Simulation summary

Task: estimate the GGA-PBEsol result for In3NPAs (P3m1).
Answer: D(E) averaged from about 0.4 eV below to about 0.4 eV above EF 0.115 states/eV per atom

Task: estimate the GGA-PBEsol result for a Ga_Hg center in LaHg (P4/mmm) (1-in-16 doping, with +3% equibiaxial strain parallel to (001)).
Answer: D(E) averaged from about 0.4 eV below to about 0.4 eV above EF 1.115 states/eV per atom

Task: estimate the r²SCAN result for a neutral Eu_i center in EuRu4P12 (Im-3) (34 atoms per supercell) (remark: doubtful).
Answer: D(E) averaged from about 0.4 eV below to about 0.4 eV above EF 0.312 states/eV per atom and spin polarization near the Fermi level 48.93 %

Task: estimate the PBE+D2 result for ZrTi3Si4 (Pm).
Answer: D(E) averaged from about 0.4 eV below to about 0.4 eV above EF 0.389 states/eV per atom

Task: estimate the GGA-PBEsol result for Ag3In (Cmmm) (biaxially strained by +0.5% in the (110) plane).
Answer: D(E) averaged from about 0.4 eV below to about 0.4 eV above EF 0.292 states/eV per atom

Task: estimate the GGA-PBE result for a neutral C vacancy in Zr4ZnGeC2 (P-6m2) (32-atom cell).
Answer: D(E) averaged from about 0.4 eV below to about 0.4 eV above EF 0.556 states/eV per atom

Q: What does vdW-DF-cx give for a B_Ge center (site 2 of 2) in Ge2PbC3 (P3m1) (1 of 8 replaced)?
A: The D(E) averaged from about 0.4 eV below to about 0.4 eV above EF is 0.091 states/eV per atom.

Task: estimate the r²SCAN result for Hf5C2N3 (C2/m).
Answer: D(E) averaged from about 0.4 eV below to about 0.4 eV above EF 0.227 states/eV per atom

Q: What does GGA-PBE give for Sb substituting for Sn (next to 1 Ge and 3 Si) in Sn4GeSi3 (Pm) (6.25% Sb) (remark: doubtful)?
A: The D(E) averaged from about 0.4 eV below to about 0.4 eV above EF is 0.169 states/eV per atom.

Task: estimate the GFN1-xTB (tight binding) result for a neutral V_C center (site 5 of 5) in Ge5Si2C5 (Pm) (24 atoms per supercell).
Answer: D(E) averaged from about 0.4 eV below to about 0.4 eV above EF 0.174 states/eV per atom

Task: estimate the GGA-PBEsol result for a Co_Fe center (site 2 of 3) in NiFe (C2) (Co doping level: 5.56%).
Answer: D(E) averaged from about 0.4 eV below to about 0.4 eV above EF 1.002 states/eV per atom, spin polarization near the Fermi level -44.76 %, total magnetization of the cell 57.33 μ_B and highest spin magnetic moment among all atomic sites 2.616 μ_B

Q: What does RPBE give for Ta4Nb2CN2 (P1)?
A: The D(E) averaged from about 0.4 eV below to about 0.4 eV above EF is 0.324 states/eV per atom.

Q: What does GGA-PBEsol give for a neutral O_i center in Ti2MoSi6 (C222) (36 atoms per supercell)?
A: The D(E) averaged from about 0.4 eV below to about 0.4 eV above EF is 0.320 states/eV per atom.

Q: What does r²SCAN give for N substituting for C (next to 4 Si) in GeSi2C2Sn (P3m1) (1 in 8)?
A: The D(E) averaged from about 0.4 eV below to about 0.4 eV above EF is 0.097 states/eV per atom.

Q: What does GGA-PBE give for an Al_Sn center in MoSn3S8 (R-3m) (1 of 6 replaced) (remark: doubtful)?
A: The D(E) averaged from about 0.4 eV below to about 0.4 eV above EF is 0.414 states/eV per atom.

Task: estimate the GGA-PBEsol result for CuAl3 (P-3m1).
Answer: D(E) averaged from about 0.4 eV below to about 0.4 eV above EF 0.317 states/eV per atom

Q: What does GGA-PBEsol give for TaW2 (Fmmm)?
A: The D(E) averaged from about 0.4 eV below to about 0.4 eV above EF is 0.481 states/eV per atom.

Task: estimate the RPBE result for PbRuO3 (I4/mcm).
Answer: D(E) averaged from about 0.4 eV below to about 0.4 eV above EF 0.614 states/eV per atom, spin polarization near the Fermi level -24.54 % and highest spin magnetic moment among all atomic sites 0.844 μ_B

Task: estimate the r²SCAN result for a neutral V_Cu center in NiAs-type SnCu (P63/mmc) (32 atoms per supercell).
Answer: D(E) averaged from about 0.4 eV below to about 0.4 eV above EF 0.290 states/eV per atom

Task: estimate the GGA-PBE result for the (0 1 0) face of orthorhombic NiGe (6.9 Å thin film).
Answer: D(E) averaged from about 0.4 eV below to about 0.4 eV above EF 0.525 states/eV per atom

Task: estimate the TPSS result for a neutral Ag_W center (site 2 of 2) in W3Ag (P2/m) (24 atoms per supercell).
Answer: D(E) averaged from about 0.4 eV below to about 0.4 eV above EF 0.631 states/eV per atom

Q: What does GGA-PBEsol give for a Mn_Os center in hcp Os (1 of 36 replaced) (remark: doubtful)?
A: The D(E) averaged from about 0.4 eV below to about 0.4 eV above EF is 0.585 states/eV per atom.

Task: estimate the GGA-PBEsol result for YTiSi (P4/nmm).
Answer: D(E) averaged from about 0.4 eV below to about 0.4 eV above EF 1.081 states/eV per atom

Q: What does r²SCAN give for a neutral N vacancy in rock-salt HfN (Fm-3m) (32-atom cell)?
A: The D(E) averaged from about 0.4 eV below to about 0.4 eV above EF is 0.311 states/eV per atom.

Q: What does vdW-DF-C09 give for a Sb_Te center (site 8 of 8) in WMo2SnTe8 (Pm) (1 of 16 replaced)?
A: The D(E) averaged from about 0.4 eV below to about 0.4 eV above EF is 0.488 states/eV per atom.

Task: estimate the GGA-PBEsol result for an In_Sn center (next to 1 Au and 5 Cu) in AuCu3Sn4 (Cmce) (In doping level: 6.25%) (remark: doubtful).
Answer: D(E) averaged from about 0.4 eV below to about 0.4 eV above EF 0.299 states/eV per atom

Q: What does r2SCAN+D3(BJ) give for a neutral Mo_Ti center in TiMoS2Se2 (P-6m2) (24 atoms per supercell)?
A: The D(E) averaged from about 0.4 eV below to about 0.4 eV above EF is 0.396 states/eV per atom.

Task: estimate the rSCAN result for a neutral V_Mo center in Nb2MoSi6 (C222) (36 atoms per supercell).
Answer: D(E) averaged from about 0.4 eV below to about 0.4 eV above EF 0.315 states/eV per atom

Q: What does GGA-PBEsol give for Sb substituting for Si in NbTi3Si2Ge2 (Pmmm) (12.5% Sb)?
A: The D(E) averaged from about 0.4 eV below to about 0.4 eV above EF is 0.594 states/eV per atom.

Task: estimate the r²SCAN result for a neutral S_i center in MoReS2Se2 (P1) (24 atoms per supercell) (remark: doubtful: the cells may differ in a second way, such as a distortion that only some of them made, so their differences needn't come from the stated change).
Answer: D(E) averaged from about 0.4 eV below to about 0.4 eV above EF 0.288 states/eV per atom

Task: estimate the GGA-PBE result for a neutral Zr-on-Ti antisite (site 1 of 2) in ZrTi3Si8 (Cm) (24-atom cell).
Answer: D(E) averaged from about 0.4 eV below to about 0.4 eV above EF 0.268 states/eV per atom

Q: What does GGA-PBEsol give for a neutral Zr_Rh center in C16 Zr2Rh (24 atoms per supercell)?
A: The D(E) averaged from about 0.4 eV below to about 0.4 eV above EF is 1.220 states/eV per atom.